Simulation summary

With PBEsol+SOC, we obtain for rhombohedral In in R$\bar{3}$m a N(E) within ~0.4 eV of E$_F$ of 0.441 states/eV per atom.

Calculations on hexagonal Y$_5$CoSn$_3$ in P6$_3$/mcm with DFT-PBE yield an atomic volume of 26.2 Å3/atom.

With HSE06@PBE, we obtain for a 2D sheet of InTe a theoretical E$_g$ of 1.80 eV.

With DFT (LDA), we obtain for InScAl2N4 in P3m1 a reciprocal of the direction-averaged inverse hole effective mass of 0.815 m₀.

Calculations on tetragonal Cd$_7$Sn in P4/mmm with DFT-r2SCAN yield a formation energy of 0.06 eV atom⁻¹.

With HSE06@PBE, we obtain for trigonal Mg$_4$GeSiO$_8$ in P3m1 (-1.5% biaxial strain in the (0001) plane) a theoretical minimum direct band gap of 5.698 eV.

With DFT-PBEsol, we obtain for a 2D sheet of Sn$_2$SSe (on the lattice of Ge2SSe) an electron affinity χ of 3.26 eV.

With DFT-PBEsol, we obtain for monoclinic TiSiN$_2$O in Cc (+2.4% biaxial strain in the (010) plane) an atomic volume of 14.4 Å3/atom.